DFT results

Cs2VBr6 (Fm-3m), Pb_V, on 1 of 4 sublattice sites; hybrid DFT (HSE06) (remark: doubtful); calculated widest gap near the Fermi level: 1.430 eV; calculated gap between filled and empty levels: 1.430 eV